Relaxed structures from a DFT study of interstitial H in amorphous Sn-Zn oxide (Sn:Zn = 1:2)

They can include metastable forms and reference structures, such as a clean host or a free molecule. Learned potentials proposed many of the starting structures, and made any amorphous part.

A periodic cell (HO88Sn22Zn44, charge +1), relaxed in r2SCAN:
155
Lattice="12.4159 0 0 0 12.4159 0 0 0 12.4159" pbc="T T T"
Zn 4.77 5.783 0.021
O 1.994 6.139 0.111
Zn 8.879 8.582 0.215
Sn 4.943 8.832 0.157
Sn 2.378 4.149 0.256
O 2.919 8.994 0.259
O 0.79 10.699 0.477
Sn 5.169 12.022 0.64
O 2.85 2.227 0.705
O 9.122 4.048 0.676
O 10.462 11.675 0.831
O 3.114 11.814 0.78
O 0.235 7.944 1.051
O 8.648 1.426 1.285
Zn 11.532 10.07 1.304
Zn 8.549 11.909 1.289
Sn 11.256 4 1.395
Zn 11.259 0.893 1.5
Zn 7.465 4.908 1.495
O 4.435 7.292 1.532
O 3.977 4.491 1.581
Sn 2.231 7.554 1.561
O 0.84 3.832 1.675
O 5.419 10.239 1.669
Zn 4.9 2.805 1.805
O 9.973 8.827 1.796
Zn 11.23 7.272 2.14
Sn 1.885 10.911 2.13
O 5.14 0.954 2.18
Zn 1.674 2.08 2.268
O 10.462 5.549 2.332
O 0.515 0.583 2.451
O 6.782 3.396 2.633
O 10.779 2.529 2.766
O 2.538 9.131 2.816
Zn 8.675 2.477 2.923
O 0.063 10.506 3.142
O 8.342 11.214 3.07
O 7.047 6.107 3.21
O 1.999 6.306 3.188
Zn 5.139 6.724 3.21
Zn 2.986 4.636 3.287
Zn 6.447 10.505 3.321
Zn 9.287 9.477 3.504
Zn 3.987 0.648 3.705
O 2.845 2.741 3.771
O 2.468 11.83 3.807
O 11.613 7.254 4.055
O 4.754 4.972 4.224
Zn 10.186 5.566 4.297
O 7.482 9.107 4.292
Sn 6.749 4.417 4.399
Zn 12.245 9.078 4.399
Sn 0.512 12.221 4.393
Zn 11.633 2.787 4.489
O 8.809 4.033 4.512
O 5.516 11.833 4.481
Zn 9.234 12.033 4.527
Zn 3.107 8.744 4.564
O 8.496 1.361 4.668
Zn 7.621 7.269 4.65
O 11.901 4.664 4.906
Sn 0.764 6.267 4.912
Zn 6.624 0.922 4.995
O 11.018 12.309 5.025
O 4.594 7.517 5.093
O 0.699 1.692 5.188
O 10.424 9.481 5.236
O 1.366 8.184 5.288
O 9.178 6.674 5.631
O 3.698 1.009 5.687
O 6.7 2.851 5.705
O 2.262 5.075 5.656
Sn 2.495 2.658 5.801
O 0.627 10.977 6.02
Sn 4.272 5.577 6.117
O 6.506 5.555 6.136
O 3.572 9.844 6.146
Sn 8.786 2.76 6.174
Zn 7.845 9.701 6.152
O 10.798 2.731 6.379
Sn 4.57 11.692 6.368
Zn 10.604 7.914 6.607
O 8.884 11.267 6.631
Sn 11.017 10.96 6.65
O 4.045 3.646 6.757
O 12.055 6.445 6.804
Zn 1.57 9.465 6.823
O 6.082 10.385 6.838
O 7.076 8.04 6.924
Sn 5.11 8.568 6.944
O 6.096 0.617 6.953
Zn 11.202 4.592 7.003
Zn 12.254 1.624 7.25
Zn 5.425 2.393 7.213
Sn 8.07 6.351 7.414
O 8.963 4.457 7.46
O 1.661 2.188 7.591
O 4.371 6.766 7.721
O 11.62 9.377 7.744
Zn 7.426 11.904 7.799
O 11.289 0.055 7.92
O 1.808 7.991 8.039
O 8.488 1.956 8.091
O 9.555 7.436 8.21
O 3.778 11.84 8.198
Zn 2.834 0.992 8.616
H 5.739 4.423 8.615
Sn 0.516 6.534 8.613
O 6.039 3.51 8.749
O 4.663 9.062 8.836
O 12.007 4.736 8.852
Zn 10.004 1.042 8.993
Sn 8.053 3.703 9.209
O 7.443 5.696 9.292
O 11.77 1.909 9.507
O 2.234 5.929 9.514
Sn 3.31 7.73 9.5
Zn 0.139 9.474 9.491
Zn 4.9 10.899 9.457
O 6.819 11.492 9.571
O 3.649 2.349 9.674
Zn 2.804 4.079 9.694
Zn 0.219 0.259 9.93
Zn 9.947 8.118 9.928
O 12.008 7.56 10.113
O 2.033 9.316 10.143
O 9.703 3.734 10.426
O 11.966 11.014 10.423
O 2.079 0.005 10.494
Sn 11.862 3.593 10.541
Zn 6.994 0.586 10.809
O 9.253 0.642 10.77
Zn 5.259 2.926 10.775
O 7.333 2.614 10.86
O 1.363 3.523 11.014
Zn 7.09 6.798 10.974
O 9.326 9.721 10.998
Zn 7.452 10.276 10.968
O 4.593 7.372 11.072
O 4.018 4.341 11.337
Zn 10.324 11.379 11.293
Zn 3.094 1.391 11.419
O 9.083 7.095 11.385
O 4.562 10.603 11.399
O 5.137 1.053 11.622
Sn 2.338 10.664 11.559
Zn 9.568 5.376 11.728
Zn 0.229 6.818 11.836
Sn 9.105 2.302 11.989
O 11.556 5.106 11.978
O 6.888 8.642 11.969
O 11.185 2.413 12.379
O 6.664 5.549 12.362
O 7.121 11.719 12.396

A periodic cell (HO88Sn22Zn44, charge +1), relaxed in HSE06:
155
Lattice="12.4159 0 0 0 12.4159 0 0 0 12.4159" pbc="T T T"
Zn 4.741 5.79 0.012
O 2.018 6.122 0.117
Zn 8.884 8.582 0.21
Sn 4.932 8.832 0.162
Sn 2.373 4.134 0.275
O 2.918 9.012 0.297
O 0.804 10.697 0.48
Sn 5.167 12.016 0.633
O 2.827 2.218 0.707
O 9.118 4.066 0.66
O 10.448 11.698 0.816
O 3.123 11.79 0.793
O 0.268 7.914 1.052
O 8.662 1.454 1.27
Zn 11.521 10.123 1.314
Zn 8.544 11.939 1.304
Sn 11.251 4.015 1.384
Zn 11.229 0.926 1.491
Zn 7.457 4.908 1.493
O 4.429 7.291 1.527
O 3.954 4.473 1.598
Sn 2.238 7.53 1.562
O 0.823 3.833 1.663
O 5.422 10.239 1.658
Zn 4.898 2.799 1.831
O 9.987 8.837 1.788
Sn 1.91 10.838 2.119
O 5.136 0.937 2.169
Zn 11.249 7.291 2.15
Zn 1.654 2.073 2.269
O 10.48 5.561 2.322
O 0.455 0.616 2.467
O 6.781 3.401 2.649
O 10.765 2.575 2.762
O 2.553 9.093 2.828
Zn 8.678 2.491 2.926
O 0.083 10.49 3.123
O 8.353 11.221 3.079
O 7.045 6.103 3.224
O 1.989 6.303 3.187
Zn 5.141 6.703 3.197
Zn 2.976 4.633 3.311
Zn 6.463 10.5 3.311
Zn 9.29 9.478 3.499
Zn 4 0.569 3.688
O 2.816 2.742 3.784
O 2.437 11.824 3.756
O 11.628 7.259 4.064
O 4.762 4.967 4.229
Zn 10.196 5.577 4.292
O 7.493 9.1 4.284
Sn 6.753 4.422 4.406
Zn 12.252 9.089 4.421
Sn 0.492 12.209 4.353
Zn 11.647 2.805 4.481
O 8.802 4.048 4.522
O 5.537 11.819 4.493
Zn 3.116 8.711 4.579
Zn 9.209 12.037 4.571
O 8.5 1.378 4.681
Zn 7.586 7.265 4.683
O 11.912 4.682 4.922
Sn 0.771 6.277 4.917
Zn 6.628 0.931 5.011
O 11.016 12.28 5.011
O 4.614 7.51 5.093
O 0.693 1.666 5.176
O 10.426 9.483 5.24
O 1.373 8.181 5.299
O 9.171 6.676 5.635
O 3.701 0.96 5.658
O 6.716 2.862 5.707
O 2.274 5.121 5.655
Sn 2.51 2.591 5.787
O 0.617 10.965 5.981
O 6.505 5.547 6.139
Sn 4.263 5.57 6.107
Zn 7.84 9.687 6.145
O 3.592 9.84 6.145
Sn 8.795 2.781 6.17
O 10.798 2.74 6.371
Sn 4.589 11.679 6.373
Zn 10.605 7.917 6.618
Sn 11.02 10.96 6.64
O 8.881 11.255 6.627
O 4.034 3.625 6.71
O 12.068 6.455 6.819
Zn 1.583 9.474 6.813
O 7.06 8.019 6.907
Sn 5.105 8.552 6.942
O 6.082 10.368 6.853
O 6.093 0.616 6.953
Zn 11.228 4.591 7.006
Zn 12.26 1.587 7.191
Zn 5.445 2.414 7.207
Sn 8.073 6.347 7.409
O 8.962 4.465 7.459
O 1.671 2.138 7.558
O 4.35 6.764 7.696
O 11.614 9.397 7.745
Zn 7.41 11.878 7.797
O 11.275 0.061 7.894
O 8.501 1.984 8.079
O 1.79 8.023 8.071
O 9.525 7.458 8.205
O 3.793 11.837 8.188
Zn 2.85 0.986 8.626
H 5.765 4.437 8.618
Sn 0.52 6.545 8.617
O 6.048 3.522 8.747
O 4.653 9.046 8.824
O 12.027 4.744 8.861
Zn 10.021 1.069 8.987
Sn 8.061 3.705 9.198
O 7.454 5.688 9.282
O 11.781 1.909 9.527
O 2.236 5.954 9.507
Sn 3.293 7.749 9.504
Zn 0.142 9.481 9.499
Zn 4.903 10.884 9.454
O 6.817 11.49 9.579
O 3.644 2.355 9.68
Zn 2.799 4.094 9.728
Zn 9.936 8.119 9.927
Zn 0.229 0.267 9.969
O 12.012 7.558 10.109
O 2.04 9.321 10.172
O 9.707 3.737 10.41
O 11.947 11.026 10.414
Sn 11.866 3.596 10.538
O 2.091 12.408 10.509
Zn 7.007 0.585 10.819
O 9.248 0.669 10.764
Zn 5.262 2.924 10.767
O 7.344 2.629 10.85
O 1.354 3.542 11.028
Zn 7.095 6.787 10.991
O 9.31 9.722 11.001
Zn 7.436 10.274 10.985
O 4.549 7.396 11.079
Zn 10.302 11.387 11.28
Zn 3.105 1.392 11.422
O 4.009 4.323 11.359
O 9.075 7.093 11.383
O 4.557 10.595 11.403
O 5.142 1.048 11.628
Sn 2.351 10.666 11.572
Zn 9.588 5.378 11.705
Zn 0.251 6.808 11.834
Sn 9.106 2.325 11.977
O 11.56 5.104 11.966
O 6.865 8.638 11.976
O 11.171 2.439 12.373
O 6.635 5.556 12.373
O 7.115 11.723 12.409

A periodic cell (HO88Sn22Zn44, net moment 1 μB), relaxed in r2SCAN:
155
Lattice="12.4159 0 0 0 12.4159 0 0 0 12.4159" pbc="T T T"
Zn 4.792 5.774 0.001
O 2.001 6.16 0.112
Sn 4.961 8.835 0.142
Zn 8.885 8.615 0.223
Sn 2.377 4.165 0.262
O 2.935 9.031 0.285
O 0.802 10.704 0.472
Sn 5.172 12.011 0.576
O 2.816 2.237 0.711
O 9.14 4.054 0.673
O 3.121 11.818 0.743
O 10.463 11.642 0.835
O 0.251 7.959 1.07
O 8.819 1.394 1.328
Zn 11.548 10.077 1.322
Zn 8.549 11.883 1.289
Sn 11.251 4.043 1.39
Zn 11.154 0.916 1.536
Zn 7.519 4.955 1.508
O 4.452 7.298 1.528
O 3.99 4.492 1.585
Sn 2.255 7.557 1.565
O 5.446 10.247 1.645
O 0.834 3.881 1.679
Zn 4.918 2.813 1.755
O 9.968 8.841 1.817
O 5.134 0.953 2.092
Zn 11.228 7.296 2.149
Sn 1.933 10.873 2.102
Zn 1.626 2.101 2.258
O 10.446 5.583 2.341
O 0.426 0.647 2.453
O 6.827 3.421 2.625
O 10.775 2.605 2.785
O 2.581 9.123 2.834
Zn 8.698 2.502 2.939
O 0.107 10.506 3.125
O 8.334 11.209 3.075
O 7.084 6.142 3.229
O 2.023 6.316 3.193
Zn 5.172 6.738 3.204
Zn 3.015 4.648 3.299
Zn 6.446 10.502 3.332
Zn 9.269 9.472 3.532
Zn 4.025 0.696 3.71
O 2.474 11.911 3.706
O 2.797 2.765 3.772
H 5.264 1.968 4.109
O 11.631 7.27 4.061
O 4.783 4.986 4.227
Zn 10.191 5.595 4.31
Sn 0.509 12.246 4.345
Sn 6.786 4.446 4.398
O 7.478 9.123 4.351
Zn 12.26 9.098 4.404
Zn 11.65 2.819 4.487
O 8.836 4.047 4.524
O 5.499 11.815 4.472
Zn 3.134 8.73 4.584
Zn 9.179 12.055 4.559
O 8.433 1.38 4.676
Zn 7.558 7.283 4.768
Zn 6.506 1.064 4.948
O 11.917 4.688 4.918
Sn 0.785 6.282 4.919
O 11.001 12.312 4.985
O 4.636 7.534 5.09
O 0.684 1.697 5.191
O 10.434 9.491 5.234
O 1.382 8.196 5.287
O 3.561 0.921 5.69
O 2.288 5.105 5.67
O 9.188 6.678 5.669
Sn 2.496 2.656 5.799
O 6.743 2.956 5.792
O 0.634 10.989 5.963
Sn 4.311 5.566 6.138
O 6.538 5.644 6.103
Sn 8.798 2.762 6.191
Zn 7.825 9.765 6.222
O 3.559 9.851 6.159
O 10.808 2.753 6.382
Sn 4.578 11.696 6.37
Zn 10.607 7.93 6.606
Sn 11.03 10.986 6.621
O 8.9 11.321 6.634
O 4.071 3.619 6.702
O 12.066 6.463 6.805
Zn 1.57 9.486 6.813
O 6.064 10.391 6.848
O 6.065 0.666 6.887
Sn 5.123 8.58 6.95
Zn 11.214 4.607 7.008
O 7.105 8.063 6.993
Zn 12.266 1.635 7.223
Zn 5.486 2.472 7.336
O 8.93 4.417 7.503
Sn 8.094 6.349 7.47
O 1.656 2.22 7.583
O 4.348 6.802 7.704
O 11.653 9.405 7.715
Zn 7.537 12.214 7.807
O 11.342 0.058 7.912
O 1.798 8.021 8.045
O 8.509 1.838 8.061
O 9.602 7.437 8.23
O 3.8 11.856 8.207
Zn 2.825 0.994 8.589
Sn 0.516 6.555 8.615
O 4.677 9.077 8.846
O 6.064 3.364 8.884
O 12.01 4.758 8.851
Zn 10.059 1.056 9.005
Sn 7.961 3.682 9.241
O 7.517 5.73 9.349
Zn 4.966 10.922 9.429
O 11.805 1.93 9.499
O 2.237 5.956 9.51
Sn 3.321 7.743 9.49
Zn 0.157 9.479 9.468
O 6.867 11.572 9.528
O 3.542 2.36 9.678
Zn 2.793 4.115 9.697
Zn 0.232 0.264 9.904
Zn 9.962 8.12 9.951
O 12.02 7.58 10.121
O 2.042 9.306 10.155
O 9.695 3.729 10.398
O 12.004 11.012 10.418
O 2.082 0.009 10.482
Sn 11.852 3.613 10.541
Zn 5.229 2.951 10.621
Zn 6.973 0.645 10.796
O 9.335 0.634 10.776
Zn 7.49 10.331 10.925
O 7.393 2.588 10.988
O 1.345 3.582 11.023
Zn 7.12 6.83 10.974
O 9.344 9.736 10.993
O 4.584 7.381 11.078
Zn 10.367 11.38 11.298
Zn 3.077 1.413 11.419
O 4.006 4.341 11.35
O 9.119 7.116 11.425
O 4.587 10.602 11.373
Sn 2.339 10.677 11.538
O 5.105 1.062 11.576
Zn 9.543 5.363 11.676
Zn 0.228 6.835 11.849
O 6.904 8.685 11.929
Sn 9.151 2.289 11.996
O 11.54 5.141 11.97
O 11.215 2.45 12.373
O 6.691 5.63 12.405
O 7.141 11.76 12.371

A periodic cell (HO88Sn22Zn44, net moment 1 μB), relaxed in HSE06:
155
Lattice="12.4159 0 0 0 12.4159 0 0 0 12.4159" pbc="T T T"
O 1.956 6.19 0.112
Sn 4.941 8.82 0.148
Zn 8.878 8.601 0.225
Sn 2.345 4.209 0.282
O 2.927 9.063 0.307
O 0.826 10.756 0.513
Sn 5.189 11.936 0.496
O 9.126 4.057 0.711
O 2.942 2.3 0.768
O 10.482 11.695 0.85
O 3.172 11.842 0.814
O 0.233 7.995 1.076
O 8.597 1.444 1.336
Zn 11.556 10.098 1.346
Zn 8.583 11.915 1.313
Sn 11.249 4.031 1.406
Zn 11.298 0.918 1.488
Zn 7.456 4.9 1.508
O 4.426 7.333 1.528
O 3.873 4.637 1.618
Sn 2.225 7.58 1.566
O 5.452 10.254 1.641
O 0.832 3.841 1.683
Zn 4.773 2.948 1.755
O 9.962 8.86 1.818
O 5.245 1.005 2.1
Sn 1.942 10.894 2.141
Zn 11.225 7.319 2.179
Zn 1.681 2.11 2.281
H 6.168 1.16 2.351
O 10.494 5.576 2.353
O 0.522 0.623 2.459
O 6.686 3.371 2.636
O 10.8 2.563 2.771
O 2.564 9.134 2.836
Zn 8.744 2.499 2.969
O 0.112 10.525 3.15
O 8.329 11.231 3.098
O 7.063 6.095 3.23
O 1.94 6.341 3.177
Zn 5.16 6.711 3.176
Zn 6.442 10.514 3.349
Zn 2.955 4.675 3.373
Zn 9.251 9.465 3.535
Zn 3.95 0.721 3.787
O 2.957 2.684 3.755
O 2.473 11.872 3.779
O 11.605 7.302 4.093
O 4.764 4.987 4.232
Zn 10.16 5.604 4.31
O 7.464 9.113 4.34
Sn 6.745 4.412 4.395
Zn 12.257 9.124 4.447
O 5.495 11.934 4.446
Sn 0.516 12.244 4.374
Zn 11.648 2.831 4.502
O 8.797 4.023 4.494
Zn 3.126 8.71 4.578
Zn 9.225 12.037 4.578
O 8.497 1.376 4.703
Zn 7.503 7.265 4.773
O 11.881 4.709 4.923
Sn 0.749 6.293 4.916
O 11.033 12.329 5.023
Zn 6.634 0.959 5.094
O 0.731 1.726 5.141
O 4.641 7.534 5.077
O 1.383 8.182 5.307
O 10.418 9.52 5.252
O 2.281 5.054 5.557
O 6.72 2.892 5.739
O 9.151 6.674 5.667
O 3.643 0.987 5.753
Sn 2.513 2.671 5.807
O 0.618 10.978 5.985
Sn 4.311 5.575 6.13
O 6.519 5.606 6.102
O 3.563 9.869 6.141
Sn 8.796 2.778 6.198
Zn 7.826 9.745 6.217
O 10.806 2.764 6.386
Sn 4.574 11.71 6.389
Zn 10.586 7.935 6.618
O 8.896 11.311 6.649
O 4.053 3.656 6.726
Sn 11.025 10.991 6.655
O 12.075 6.463 6.823
Zn 1.612 9.5 6.808
O 6.046 10.382 6.786
Sn 5.103 8.583 6.931
O 6.068 0.641 6.969
Zn 11.208 4.617 7.027
O 7.068 8.042 6.976
Zn 12.258 1.639 7.228
Zn 5.488 2.493 7.318
O 8.915 4.421 7.492
Sn 8.07 6.343 7.466
O 1.652 2.202 7.566
O 4.284 6.83 7.665
O 11.583 9.418 7.757
Zn 7.559 12.188 7.848
O 11.333 0.072 7.926
O 8.522 1.862 8.066
O 1.748 8.067 8.092
O 9.56 7.435 8.225
O 3.775 11.85 8.209
Zn 2.836 1.013 8.602
Sn 0.499 6.57 8.634
O 4.66 9.076 8.823
O 6.081 3.36 8.876
O 12.006 4.77 8.88
Zn 10.066 1.082 9.034
Sn 7.968 3.68 9.244
O 7.514 5.716 9.34
Zn 4.955 10.916 9.419
O 11.81 1.936 9.539
O 2.228 5.977 9.494
Sn 3.289 7.777 9.489
Zn 0.155 9.496 9.479
O 6.858 11.547 9.55
O 3.541 2.373 9.705
Zn 2.777 4.131 9.735
Zn 9.949 8.111 9.947
Zn 0.251 0.278 9.956
O 12.001 7.587 10.127
O 2.046 9.34 10.183
O 9.691 3.724 10.424
O 12.01 11.029 10.45
O 2.097 0.029 10.555
Zn 5.24 2.978 10.608
Sn 11.841 3.622 10.553
Zn 7.012 0.636 10.809
O 9.316 0.653 10.806
Zn 7.488 10.3 10.93
O 7.391 2.599 10.985
Zn 7.128 6.8 10.989
O 9.344 9.729 11.009
O 1.328 3.568 11.071
O 4.526 7.408 11.077
Zn 10.353 11.382 11.302
O 3.984 4.335 11.386
O 9.109 7.101 11.43
O 4.569 10.591 11.376
Zn 3.116 1.443 11.45
O 5.128 1.042 11.603
Sn 2.329 10.694 11.574
Zn 9.548 5.351 11.702
Zn 0.19 6.859 11.864
O 6.873 8.666 11.932
Sn 9.117 2.299 12.035
O 11.538 5.119 11.996
O 11.179 2.436 12.412
O 6.643 5.608 12.408
Zn 4.749 5.814 12.396
O 7.159 11.732 12.383

A periodic cell (HO88Sn22Zn44, charge -1), relaxed in r2SCAN:
155
Lattice="12.4159 0 0 0 12.4159 0 0 0 12.4159" pbc="T T T"
Zn 4.81 5.72 0.035
O 6.71 5.653 0.016
O 2.042 6.115 0.131
Sn 4.973 8.803 0.133
Zn 8.881 8.614 0.221
Sn 2.397 4.107 0.282
O 2.943 8.988 0.268
O 0.802 10.669 0.464
Sn 5.182 11.984 0.524
O 2.691 2.161 0.678
O 9.153 4.06 0.662
O 3.127 11.773 0.717
O 10.445 11.636 0.827
O 0.276 7.918 1.065
O 8.856 1.391 1.339
Zn 11.537 10.094 1.325
Zn 8.527 11.882 1.291
Sn 11.249 4.06 1.387
Zn 11.102 0.928 1.541
Zn 7.586 5.025 1.535
O 4.465 7.26 1.531
O 4.021 4.379 1.612
Sn 2.273 7.531 1.569
O 5.466 10.214 1.609
O 0.822 3.901 1.685
O 9.968 8.844 1.816
O 5.186 0.889 2.017
Zn 5.093 2.792 1.974
Zn 11.234 7.301 2.139
Sn 1.94 10.851 2.09
Zn 1.586 2.097 2.278
O 10.42 5.601 2.331
O 0.357 0.662 2.459
O 6.915 3.477 2.63
O 10.77 2.643 2.798
O 2.61 9.114 2.825
Zn 8.721 2.519 2.957
O 0.106 10.489 3.107
O 8.317 11.207 3.075
O 7.1 6.158 3.243
O 2.05 6.316 3.21
Zn 5.19 6.756 3.227
Zn 3.032 4.644 3.297
Zn 6.417 10.5 3.332
Zn 9.257 9.484 3.533
Zn 4.073 0.662 3.671
O 2.442 11.94 3.659
O 2.66 2.825 3.805
H 5.237 2.099 4.084
O 11.638 7.264 4.051
O 4.799 5.003 4.236
Zn 10.205 5.61 4.314
Sn 0.482 12.241 4.326
Sn 6.806 4.46 4.434
O 7.474 9.12 4.36
Zn 12.243 9.101 4.403
Zn 11.669 2.833 4.491
O 8.864 4.077 4.542
O 5.437 11.751 4.456
Zn 3.135 8.75 4.593
Zn 9.106 12.088 4.581
O 8.375 1.418 4.679
Zn 7.563 7.285 4.792
Zn 6.392 1.208 4.863
O 11.932 4.699 4.925
Sn 0.796 6.297 4.929
O 10.962 12.284 4.952
O 4.638 7.555 5.099
O 0.642 1.661 5.223
O 10.423 9.479 5.236
O 1.371 8.221 5.275
O 3.474 0.858 5.695
O 2.29 5.199 5.744
O 9.202 6.696 5.688
Sn 2.493 2.601 5.803
O 6.813 3.084 5.922
O 0.614 10.983 5.942
Sn 4.295 5.583 6.142
O 6.552 5.734 6.086
Sn 8.806 2.78 6.205
O 3.55 9.844 6.184
Zn 7.817 9.773 6.222
Sn 4.573 11.703 6.342
O 10.81 2.761 6.389
Zn 10.61 7.937 6.623
Sn 11.015 10.989 6.601
O 8.888 11.334 6.617
O 4.061 3.619 6.679
O 6.051 0.701 6.817
O 12.061 6.475 6.81
Zn 1.562 9.49 6.814
O 6.063 10.41 6.859
Zn 11.196 4.622 7.02
Sn 5.134 8.593 6.963
O 7.122 8.1 7.064
Zn 12.262 1.627 7.216
Zn 5.489 2.494 7.323
O 8.966 4.441 7.532
Sn 8.102 6.362 7.486
O 1.644 2.229 7.594
O 4.377 6.804 7.722
O 11.655 9.415 7.709
Zn 7.497 12.233 7.757
O 11.329 0.055 7.901
O 1.813 8.009 8.031
O 8.513 1.847 8.077
O 3.829 11.868 8.201
O 9.619 7.429 8.252
Zn 2.834 0.991 8.567
Sn 0.532 6.548 8.609
O 6.053 3.341 8.908
O 12.02 4.756 8.851
O 4.68 9.083 8.856
Zn 10.059 1.053 9.004
Sn 7.954 3.676 9.241
O 7.504 5.724 9.353
Zn 4.979 10.937 9.422
O 11.806 1.918 9.506
O 2.25 5.956 9.516
Sn 3.339 7.733 9.486
Zn 0.152 9.469 9.467
O 6.89 11.566 9.496
O 3.512 2.355 9.679
Zn 2.795 4.116 9.71
Zn 0.238 0.254 9.901
Zn 9.981 8.112 9.968
O 12.04 7.567 10.123
O 2.037 9.278 10.149
O 9.696 3.726 10.392
O 11.992 11.006 10.406
Sn 11.855 3.608 10.54
O 2.082 12.382 10.459
Zn 5.212 2.898 10.632
Zn 7.001 0.636 10.765
O 9.339 0.636 10.777
Zn 7.5 10.319 10.895
O 7.398 2.582 11.001
O 1.341 3.615 11.02
Zn 7.106 6.826 10.97
O 9.354 9.728 10.989
O 4.608 7.347 11.071
Zn 10.362 11.38 11.295
Zn 3.065 1.376 11.407
O 4.017 4.31 11.367
O 9.119 7.113 11.427
O 4.594 10.561 11.353
O 5.093 0.987 11.469
Sn 2.346 10.646 11.53
Zn 9.547 5.359 11.655
Zn 0.274 6.799 11.844
O 6.916 8.679 11.908
Sn 9.155 2.293 11.997
O 11.539 5.145 11.961
O 7.162 11.747 12.336
O 11.216 2.455 12.371

A periodic cell (HO88Sn22Zn44, charge -1), relaxed in HSE06:
155
Lattice="12.4159 0 0 0 12.4159 0 0 0 12.4159" pbc="T T T"
Zn 4.782 5.726 0.031
O 6.682 5.663 0.029
O 2.071 6.096 0.143
Sn 4.965 8.8 0.131
Zn 8.884 8.61 0.212
Sn 2.393 4.088 0.301
O 2.947 8.994 0.293
O 0.817 10.661 0.467
Sn 5.183 11.973 0.515
O 9.154 4.079 0.649
O 2.644 2.145 0.674
O 3.138 11.745 0.728
O 10.436 11.658 0.809
O 0.308 7.887 1.064
O 8.867 1.422 1.326
Zn 11.527 10.141 1.331
Zn 8.529 11.915 1.298
Sn 11.246 4.076 1.376
Zn 11.084 0.958 1.524
Zn 7.575 5.024 1.529
O 4.463 7.26 1.528
O 3.998 4.344 1.632
Sn 2.282 7.512 1.569
O 5.471 10.207 1.593
O 0.807 3.905 1.674
O 9.981 8.853 1.805
O 5.181 0.866 2.005
Zn 5.106 2.782 2.047
Zn 11.254 7.319 2.148
Sn 1.955 10.797 2.082
Zn 1.563 2.094 2.285
O 10.444 5.611 2.324
O 0.305 0.686 2.481
O 6.925 3.49 2.652
O 10.767 2.688 2.797
O 2.623 9.089 2.829
Zn 8.734 2.538 2.965
O 0.117 10.475 3.095
O 8.33 11.218 3.076
O 2.043 6.321 3.212
Zn 5.198 6.748 3.221
Zn 3.027 4.649 3.319
O 7.102 6.161 3.261
Zn 6.437 10.495 3.316
Zn 9.265 9.49 3.526
Zn 4.085 0.574 3.643
O 2.407 11.934 3.617
O 2.604 2.848 3.831
H 5.218 2.106 4.06
O 11.65 7.269 4.061
O 4.809 5.005 4.243
Zn 10.219 5.617 4.312
O 7.487 9.12 4.349
Sn 0.46 12.221 4.301
Sn 6.815 4.475 4.445
Zn 12.241 9.113 4.429
Zn 11.691 2.85 4.486
O 5.461 11.735 4.462
O 8.861 4.092 4.558
Zn 3.145 8.722 4.599
Zn 9.093 12.096 4.604
O 8.385 1.435 4.685
Zn 7.553 7.292 4.816
Zn 6.394 1.216 4.861
O 11.95 4.716 4.948
Sn 0.804 6.316 4.935
O 10.958 12.253 4.947
O 4.663 7.557 5.099
O 0.637 1.627 5.21
O 10.418 9.479 5.244
O 1.377 8.23 5.279
O 3.494 0.812 5.651
O 9.195 6.688 5.699
Sn 2.509 2.525 5.793
O 2.304 5.277 5.758
O 6.819 3.081 5.902
O 0.597 10.968 5.921
Sn 4.288 5.583 6.136
O 6.542 5.712 6.106
Sn 8.81 2.795 6.202
O 3.572 9.844 6.177
Zn 7.812 9.768 6.215
Sn 4.599 11.692 6.343
O 10.808 2.769 6.383
O 4.038 3.608 6.641
Zn 10.6 7.936 6.641
Sn 11.008 10.986 6.602
O 8.883 11.328 6.618
O 6.05 0.702 6.809
O 12.073 6.491 6.824
Zn 1.594 9.505 6.799
O 6.064 10.393 6.868
Zn 11.234 4.619 7.015
O 7.109 8.078 7.036
Sn 5.133 8.582 6.958
Zn 12.262 1.591 7.172
Zn 5.495 2.517 7.302
O 8.945 4.437 7.534
Sn 8.095 6.351 7.484
O 1.655 2.165 7.562
O 4.359 6.81 7.701
O 11.617 9.432 7.726
Zn 7.495 12.238 7.758
O 11.312 0.058 7.884
O 8.52 1.861 8.065
O 1.792 8.047 8.059
O 3.844 11.866 8.185
O 9.585 7.432 8.255
Zn 2.847 0.979 8.591
Sn 0.538 6.561 8.61
O 4.674 9.073 8.842
O 6.064 3.316 8.908
O 12.041 4.763 8.854
Zn 10.072 1.08 9.002
Sn 7.953 3.672 9.232
O 7.498 5.708 9.345
Zn 4.985 10.927 9.413
O 11.82 1.92 9.526
O 2.253 5.983 9.504
Sn 3.328 7.752 9.484
Zn 0.157 9.476 9.472
O 6.891 11.57 9.5
O 3.495 2.361 9.693
Zn 2.79 4.135 9.748
Zn 0.246 0.261 9.943
Zn 9.976 8.113 9.964
O 12.046 7.563 10.119
O 2.047 9.282 10.174
O 9.7 3.727 10.375
O 11.977 11.014 10.401
Sn 11.859 3.614 10.535
O 2.093 12.364 10.473
Zn 5.206 2.893 10.625
Zn 7.013 0.638 10.779
O 9.337 0.662 10.775
Zn 7.486 10.318 10.906
O 7.412 2.594 10.994
O 1.33 3.646 11.035
Zn 7.106 6.812 10.978
O 9.34 9.728 10.989
O 4.575 7.367 11.07
Zn 10.341 11.385 11.279
Zn 3.074 1.369 11.416
O 4.01 4.292 11.39
O 9.106 7.108 11.418
O 4.592 10.554 11.354
O 5.097 0.978 11.475
Sn 2.361 10.642 11.543
Zn 9.566 5.361 11.633
Zn 0.3 6.784 11.842
O 11.541 5.144 11.949
O 6.897 8.675 11.909
Sn 9.159 2.317 11.986
O 7.157 11.749 12.346
O 11.205 2.48 12.365
